Computed values

DFT-PBEsol predicts that a neutral vacant Br site in CsKBrI (space group Pmm2) (+1% biaxial epitaxial strain on (100) (ordered-phase indexing), 32-atom simulation cell) (remark: doubtful: the moment doesn't fit the electron count, so bands are partly filled on this k-mesh) has a net μ_spin per cell of 0.748 μB and a maximum atom-resolved spin moment of 0.008 μB.
DFT-PBEsol predicts that a neutral P interstitial in zinc-blende GaP (space group F-43m) (32-atom cell) (remark: doubtful) has a net μ_spin per cell of 0.001 μB and a maximum atom-resolved spin moment of 0.000 μB.
r²SCAN+rVV10 predicts that an O-for-P substitution in BP (space group R3m) (on 1 of 25 sublattice sites) has a net μ_spin per cell of 1 μB and a maximum atom-resolved spin moment of 0.034 μB.
PBE+D3(BJ) predicts that a Te-for-Br substitution (8-fold site) in LuScO2Br2 (space group P4mm) (on 1 of 8 sublattice sites) (remark: doubtful) has a net μ_spin per cell of 0.331 μB and a maximum atom-resolved spin moment of 0.124 μB.
PBE+D3(BJ) predicts that a C-for-N substitution (site 4 of 4) in α-Ge3N4 (on 1 of 16 sublattice sites) has a net μ_spin per cell of 1 μB and a maximum atom-resolved spin moment of 0.841 μB.
DFT-PBEsol gives a neutral vacant S site in MnS (space group R-3m) (calculated in a cell of 28 atoms) a net μ_spin per cell of 0.000 μB and a maximum atom-resolved spin moment of 3.940 μB.
WC gives a neutral Mg vacancy in MgZnF4 (space group Cmmm) (under -2% of biaxial strain in the (001) plane ({001} on the underlying tetragonal axes), 24-atom cell) (remark: doubtful: the moment doesn't fit the electron count, so bands are partly filled on this k-mesh) a net μ_spin per cell of 1.411 μB and a maximum atom-resolved spin moment of 0.145 μB.
PBE+D3(BJ) predicts that a Si-for-In substitution (next to 1 In and 3 Se) in In3GaTe2Se2 (space group P3m1) (on 1 of 12 sublattice sites) (remark: doubtful) has a net μ_spin per cell of 0.333 μB and a maximum atom-resolved spin moment of 0.022 μB.
DFT (r2SCAN) gives Sb substituting for Bi in MnBi (space group P63/mmc) (25% Sb) a net μ_spin per cell of 15.53 μB and a maximum atom-resolved spin moment of 4.015 μB.
mBJ predicts that Au substituting for Cd in wurtzite CdS (space group P63mc) (1 in 18) has a net μ_spin per cell of 1 μB and a maximum atom-resolved spin moment of 0.317 μB.
DFT (r2SCAN) gives Al substituting for Cd (site 2 of 4) in Cd4ZnS3Se2 (space group R3m) (8.33% Al) (remark: doubtful) a net μ_spin per cell of 0.008 μB and a maximum atom-resolved spin moment of 0.000 μB.
DFT-PBE predicts that a neutral vacant Mg site (site 2 of 3) in Mg5CdO6 (space group C2/m) (calculated in a cell of 24 atoms) has a net μ_spin per cell of 2 μB and a maximum atom-resolved spin moment of 0.233 μB.
DFT (LDA) gives a neutral vacant Zn site in NaZnAs (space group P4/nmm) (biaxial ε∥ = +2.25% on (001), 24 atoms/cell) (remark: doubtful) a net μ_spin per cell of 0.242 μB and a maximum atom-resolved spin moment of 0.016 μB.
PBE+D3(BJ) gives a B-for-Si substitution in SiS2 (space group P21/c) (on 1 of 12 sublattice sites) a net μ_spin per cell of 1 μB and a maximum atom-resolved spin moment of 0.125 μB.
DFT-PBE predicts that a Fe-for-Zn substitution (next to 3 S and 1 Se) in Zn2SSe (space group P3m1) (doped at 1 in 18, biaxially strained by +3% in the (0001) plane) has a net μ_spin per cell of 4.001 μB and a maximum atom-resolved spin moment of 3.330 μB.
optB88-vdW predicts that a Ca-for-Y substitution in LaYO3 (space group P3m1) (doped with 16.7% calcium) (remark: doubtful) has a net μ_spin per cell of 0.000 μB and a maximum atom-resolved spin moment of 0.000 μB.
DFT-PBE predicts that Cd substituting for In in InAl2N3 (space group Cmc21) (1 in 6) has a net μ_spin per cell of 0.999 μB and a maximum atom-resolved spin moment of 0.240 μB.
WC gives a Te-for-I substitution in rock-salt NaI (doped with 12.5% tellurium) a net μ_spin per cell of 1 μB and a maximum atom-resolved spin moment of 0.711 μB.
optB88-vdW gives a Se-for-Cl substitution in CdCl2-type NiCl2 (space group R-3m) (-2% equibiaxial strain parallel to (0001), Se doping level 4.17%) a net μ_spin per cell of 23 μB and a maximum atom-resolved spin moment of 1.425 μB.
DFT (LDA) gives a neutral Ni vacancy in L11 NiCu (space group R-3m) (32-atom cell) a net μ_spin per cell of 1.414 μB and a maximum atom-resolved spin moment of 0.127 μB.
DFT-PBE gives a neutral O interstitial in MnInAlO4 (space group Imma) (28-atom cell) (remark: not the ground state) a net μ_spin per cell of 20 μB and a maximum atom-resolved spin moment of 4.570 μB.
RPBE predicts that a neutral Zn vacancy in zinc-blende ZnSe (space group F-43m) (32-atom cell) (remark: doubtful: the moment doesn't fit the electron count, so bands are partly filled on this k-mesh) has a net μ_spin per cell of 0.692 μB and a maximum atom-resolved spin moment of 0.098 μB.
mBJ gives a C-for-N substitution in GeSi2N4 (space group I-42d) (on 1 of 16 sublattice sites) a net μ_spin per cell of 1 μB and a maximum atom-resolved spin moment of 0.423 μB.
DFT-PBEsol predicts that a neutral Sc vacancy in thortveitite (Sc2Si2O7) (space group C2/m) (33-atom cell) has a net μ_spin per cell of 3 μB and a maximum atom-resolved spin moment of 0.381 μB.